First-principles data

[r2SCAN] C1 Ge4 Pb1 Si4 (#44), (001) in-plane biaxial strain of +2%: longest C–neighbour distance in the first coordination sphere = 2.103 Å, strain perpendicular to the (001) plane = -1.755 %
[PBEsol] C1 N3 Ti4 (#12), +1.6% [100] uniaxial strain: longest C–neighbour distance in the first coordination sphere = 2.114 Å, strain averaged over the two transverse directions = -0.357 %